DFT results

formula & symmetry & case & functional & remark & ²⁷Al quadrupolar coupling constant [MHz] & Voronoi spin population of the atom [electrons] \\
\hline
α-Al2O3 & R-3c & N on O's site next to Zn on Al's site, charge +1, spin 1/2, about C1 symmetry, nucleus: Al with 5 O at 1.85 to 1.96 Å and 1 N at 1.94 Å, 1.94 Å from the atom with the most spin & DD-PBE0 on HSE06 geometries & this charge is never the stable one & -4.66 & 0.000 \\
w-AlN & - & complex of Al-site Hf and Al-site Be, charge -1, spin 1/2, about C1 symmetry, nucleus: Al with 4 N at 1.87 to 1.90 Å, 5.36 Å from the atom with the most spin & PBEsol on HSE06 geometries & - & 2.24 & 0.008 \\